Simulation summary

Within DLPNO-CCSD(T)/CBS//B3LYP-D4 plus ωB97M-V/SMD solvation with no outer waters and a literature proton hydration energy, the aqueous equilibrium [Au(OH)(H2O)3]²⁺ ⇌ [Au(OH)2(H2O)2]⁺ + H⁺ (remark: the same calculation in ωB97M-V/SMD missed its lab check; the method's mean absolute error on like measurements is 4.4 log units) is found to have a −log₁₀ Ka (T = 25 °C) of -11.4.
An O atom (bonded to 2 In and 1 Zn; 2.90 Å from the defect) at interstitial H (charge -1; as H on metal; nearest metals Zn at 1.6 Å, In at 2.1 Å, In at 3.1 Å, In at 3.6 Å and Zn at 3.6 Å) in a-In-Zn-O (cation ratio In:Zn = 2:1) was studied in HSE06 on r2SCAN geometries (remark: such values missed their lab check; a learned potential made the glass; usually not the lowest form at this charge), where its NQCC C_Q for ¹⁷O equals 5.73 MHz.
Within HISS + transition-state theory with a kT/h prefactor, a regular O atom near the interface of amorphous SiO2 on β-Ga2O3(-201) (0.4 Å into the amorphous SiO2 from interface 2, total charge +1, reaction: O-H → H on another O, sought towards the channel's middle) (remark: one path at one site in one model; not checked against measurements) is found to have a log10 of the zero-point-energy-corrected forward reaction frequency in Hz (s⁻¹) at 125 °C of 5.3, a log10 of the zero-point-energy-corrected forward reaction frequency in Hz (s⁻¹) at 400 °C of 8.6, a decadic logarithm of the ZPVE-corrected rate constant of the reverse reaction in s⁻¹ at 125 °C of 10.9 and a decadic logarithm of the ZPVE-corrected rate constant of the reverse reaction in s⁻¹ at 400 °C of 11.9.
Within DFT (r2SCAN), a Ga atom (bonded to 4 O; 3.90 Å from the defect) at an O vacancy holding one H (charge -1; as H on metal; the missing O was bonded to 3 Ga; nearest metals Ga at 1.6 Å, Ga at 1.6 Å, Ga at 2.1 Å, Ga at 3.3 Å and Ga at 3.4 Å) in Ga₂O₃ in the amorphous state (remark: such values missed their lab check; a learned potential made the glass; metals trap two of the electrons, and in HSE06 such forms are almost never as stable as charge +1) is found to have a ⁷¹Ga quadrupolar coupling constant C_Q of 33.8 MHz and an electric field gradient asymmetry parameter of 0.23.